First-principles data

| formula | symmetry | functional | remark | ω_max(Γ) [cm-1] |
|---|---|---|---|---|
| CuIr | C2/m | PBEsol | without LO-TO splitting | 252 |
| Mn₆Nb₇ | R3̄m | PET-OMat-S (machine-learned potential) | without LO-TO splitting | 294 |